DFT results

Calculations on orthorhombic B₄ScW₂ [Immm] with PBEsol yield a density of 10.98 g/cm³, an energy above competing phases of -6 meV/atom and a states at Fermi level of 0.19 per eV per atom. With r2SCAN+rVV10, we obtain for trigonal Cd₂MgP₂ [P3̄m1] a density of 5.08 g/cm³, an energy above competing phases of 42 meV/atom and a cohesive energy of 2.62 eV/atom. With r2SCAN, we obtain for BaGeTeO6 [P312] a density of 5.44 g/cm³, an energy above competing phases of -55 meV/atom and a cohesive energy of 4.76 eV/atom. With r2SCAN, we obtain for trigonal La₂O₁₁Ti₄ [P31c] a density of 5.58 g/cm³, an energy above competing phases of 86 meV/atom and a cohesive energy of 6.85 eV/atom.